First-principles data

Task: estimate the DFT-HSE06 result for a zinc interstitial defect in 3C-GaP (Δμi = 0 for all elements, relative to the elemental phases) (remark: a lower state may be missing; the guest may have taken a host atom's site; not checked against measurements).
Answer: E_form at the VBM (q = 0) 3.18 eV

Task: estimate the DFT-HSE06 result for a tungsten interstitial defect in ordered In0.125Al0.875N (Cm) (chemically ordered alloy, elemental reservoirs (Δμi = 0 for all species)) (remark: a lower state may be missing; a hybrid suits this metal reservoir poorly; not checked against measurements).
Answer: E_form at the VBM (q = +1) 6.56 eV and E_form at the VBM (q = 0) 10.75 eV

Task: estimate the r²SCAN with HSE06 band edges result for Zn on Al's site in GaAl7N8 (Cm) (an ordered alloy, on the 2a site with 4 N neighbours at a mean 1.90 Å, in the growth that favours it most, with chemical potentials relative to the elements of 0 eV for Zn and -2.23 eV for Al) (remark: not checked against measurements).
Answer: E_form at the VBM (q = -1) 3.73 eV and E_form (EF at midgap) 1.12 eV

Task: estimate the r²SCAN with HSE06 band edges result for tantalum substituting for hafnium in ordered Hf0.5Zr0.5O2 (P-1) (atomically ordered alloy, growth limit most favourable to defect formation, tantalum and hafnium chemical potentials of -0.09 and -2.83 eV, respectively, measured from the elements) (remark: not checked against measurements).
Answer: E_form at the VBM (q = +1) -3.89 eV, E_form at the VBM (q = 0) 0.61 eV, E_form at the VBM (q = -1) 5.49 eV, E_form at the VBM (q = -3) 16.35 eV and E_form (EF at midgap) -1.20 eV

Q: What does r²SCAN with HSE06 band edges give for lead substituting for carbon in 4H-SiC (site 2b, first shell 4 × Si at 1.88 Å on average, in the dopant's best-case growth limit, with Pb at 0 eV and C at -0.59 eV versus their elemental reference phases) (remark: not converged with the cell's size; not checked against measurements)?
A: The E_form at the VBM (q = +2) is 7.24 eV, the E_form at the VBM (q = +1) is 7.99 eV, the E_form at the VBM (q = 0) is 9.27 eV and the E_form (EF at midgap) is 9.27 eV.

Q: What does r²SCAN+rVV10 with HSE06 band edges give for antimony substituting for indium in ordered In0.75Al0.25As (P-43m) (atomically ordered alloy, growth limit most favourable to defect formation, antimony and indium chemical potentials of 0 and -0.7 eV, respectively, measured from the elements) (remark: not checked against measurements)?
A: The E_form at the VBM (q = +2) is -0.06 eV, the E_form at the VBM (q = +1) is 0.55 eV, the E_form at the VBM (q = 0) is 1.55 eV, the E_form at the VBM (q = -1) is 3.27 eV and the E_form (EF at midgap) is 0.98 eV.

Task: estimate the r²SCAN with HSE06 band edges result for a chromium interstitial defect in cubic Sc2O3 (Ia-3) (under the most favourable growth conditions for the dopant, Δμ_Cr = 0 eV relative to the elemental phase) (remark: a lower state may be missing; an unsure finite-size correction; not checked against measurements).
Answer: E_form at the VBM (q = +5) -7.55 eV, E_form at the VBM (q = +4) -7.32 eV, E_form at the VBM (q = +3) -6.89 eV and E_form (EF at midgap) 1.64 eV

Q: What does r²SCAN with HSE06 band edges give for a fluorine interstitial defect in macedonite (PbTiO3) (under the most favourable growth conditions for the dopant, Δμ_F = -3.05 eV relative to the elemental phase) (remark: a lower state may be missing; the guest may have taken a host atom's site; not checked against measurements)?
A: The E_form at the VBM (q = +1) is 1.86 eV.